α-AuTi, Re atom occupying a Ti lattice site (Re<sub>Ti</sub>), 1 out of 16 | r2SCAN+SOC | substitutional energy 1.61 eV
ordered Hf<sub>0.75</sub>Ti<sub>0.25</sub>S<sub>1.25</sub>Se<sub>0.75</sub> in Cm, monoclinic, Br atom occupying a Se lattice site (Br<sub>Se</sub>) (next to 2 Hf and 1 Ti), 1 out of 9 | PET-OMAD-S+D3(BJ) (machine-learned potential) | substitutional energy -0.86 eV
NiPtIr<sub>2</sub>La<sub>6</sub> in R3, rhombohedral, Cu atom occupying a Pt lattice site (Cu<sub>Pt</sub>), 1 out of 4 | DFT-PBEsol | substitutional energy 2.07 eV
La2Ni2GeAs in P-6m2, In substituting for Ge, 1 in 4 | DFT-r2SCAN | substitutional energy 1.44 eV
α-Li<sub>2</sub>O, Sb atom occupying a Li lattice site (Sb<sub>Li</sub>), 1 out of 16 | SevenNet-l3i5 (machine-learned potential) | substitutional energy 5.21 eV
VTiZr<sub>3</sub>Ge<sub>3</sub> in P-31m, trigonal, As atom occupying a Ge lattice site (As<sub>Ge</sub>), 1 out of 12 | r2SCAN+SOC (remark: doubtful: it includes the strain energy of another functional's geometry) | substitutional energy -0.58 eV
stannite Cu2CdSiTe4 in I-42m, Ge substituting for Cd, 1 in 4 | DFT-r2SCAN | substitutional energy 1.79 eV
fergusonite NbYO<sub>4</sub>, Gd atom occupying an Y lattice site (Gd<sub>Y</sub>), 1 out of 4 | DFT-r2SCAN | substitutional energy 0.36 eV